Simulation summary

## PbSe6SrZr2 in #31
HSE06 results
remark: doubtful: it includes the strain energy of another functional's geometry
formation energy referenced to the Pnma phases of SrZrSe3 and PbZrSe3: 20.20 meV per atom